DFT results

Task: estimate the HSEsol result for SrBiSbO₆ in P312 (remark: doubtful: it includes the strain energy of another functional's geometry).
Answer: energy of mixing from SrBi2O6 and SrSb2O6 in the P-31m structure 3.916 meV/atom